Simulation summary

NiSi2 (Cmce) by DFT-LDA → near-Fermi-level density of states (DOS, window half-width ≈ 0.4 eV) 0.309 states/eV per atom
Mo4Al (I4/m) by r2SCAN+SOC → E_f -0.12 eV/atom
VAu (P4/mmm) by HSE12s → calculated bandgap energy 0.00 eV
CuSi (Immm) by r²SCAN → E_f 0.08 eV/atom
BaMg2AgIn (I4mm) by PET-OMat-S (machine-learned potential) → E_f -0.26 eV/atom
ordered NbAs0.25P0.75 (C2) by r²SCAN → average distance d_avg from As to the 6 nearest atoms 2.584 Å, average distance d_avg from P to the 6 nearest atoms 2.556 Å
tau-manganese aluminum, +0.5% uniaxial deformation along [100] by r2SCAN+SOC → total magnetic moment per atom 1.35 μB per atom
AgInGeTe2S2 (C2) by r²SCAN → GH 14.18 GPa, Young's modulus (Voigt–Reuss–Hill average) 36.61 GPa, largest normal-mode wavenumber at the simulation cell's Brillouin-zone center 359.4 1/cm, mixing enthalpy with respect to I-4 AgInGeS4 and I-4 AgInGeTe4 15.24 meV/atom, ν (Hill average) 0.291, polycrystalline longitudinal elastic wave velocity vl 3.116 km/s
BaMg5P4 (P-3m1), +0.75% uniaxial deformation along [1-100] by GGA-PBEsol → lowest zone-centre optic mode frequency (negative when imaginary) 74.31 1/cm, direction-averaged optical dielectric constant 9.191, direction-averaged n(0) 3.032
ordered Ta0.5Nb1.5Se (P4mm), biaxially strained by +3% in the (001) plane, cell otherwise fixed by HSE06+D3(BJ) → lowest zone-centre optic mode frequency (negative when imaginary) 57.52 1/cm
ScZrN2 (P4/mmm), -1.5% [110] uniaxial strain, lateral dimensions fixed by HSE → near-Fermi-level density of states (DOS, window half-width ≈ 0.2 eV) 0.181 states/eV per atom, mean magnitude of the group velocity on the Fermi surface 10.61 10⁵ m/s, elastic strain energy 4.367 meV/atom, uniaxial tensile stress (negative in compression) -8.534 GPa
Cu2CrBr6 (R-3), on the lattice of Cu2MoBr6 by rVV10 → near-Fermi-level density of states (DOS, window half-width ≈ 0.2 eV) 1.083 states/eV per atom, spin polarisation near the Fermi level 68.32 %, largest local magnetic moment (spin contribution) 2.792 μB
Sc3NiGa2Al3 (P-62m) by GGA-PBEsol → bulk modulus K 104 GPa
Y2LuInO (P4/mmm) by GGA-PBEsol → E_f -1.49 eV/atom
Sn7S3Se4 (R3m) by PET-OMAD-S (machine-learned potential) → atomic volume 25.1 Å³ per atom
ordered SnMnS1.5Te0.5 (Pm) by GGA-PBEsol → E_f -0.32 eV/atom
ordered Cd0.125Mg0.875S0.625Se0.375 (P3m1) by r2SCAN+D3(BJ)-ATM → direction-averaged optical dielectric constant 4.131, direction-averaged n(0) 2.032, signed birefringence (nε − nω) -0.001
TlGa3Te4S4 (P1) by N12 (remark: doubtful: the gap is so narrow that the bands may be inverted) → electron band mass 0.32 m_e
wurtzite magnesium selenide (P6_3mc), (10-10) plane strained biaxially by -1.5% by PET-OMat-S (machine-learned potential) → atomic volume 26.6 Å³ per atom
beta-gold monoselenide, +1.5% uniaxial deformation along [001] by rev-vdW-DF2 → near-Fermi-level density of states (DOS, window half-width ≈ 0.2 eV) 0.091 states/eV per atom
Hf2SnS3Se3 (P3m1), biaxially strained by +3% in the (0001) plane, cell otherwise fixed by BEEF-vdW → elastic strain energy 18.05 meV/atom, mean in-plane normal stress in the tension-positive convention 3.488 GPa
Ni2CuAl (P4/mmm) by r2SCAN+rVV10 → atomic volume 11.1 Å³ per atom
ZrVW (Imma) by DFT-LDA → calculated bandgap energy 0.00 eV
ordered Al0.5Ga0.5N (Pmc2_1) by r²SCAN → atomic volume 10.9 Å³ per atom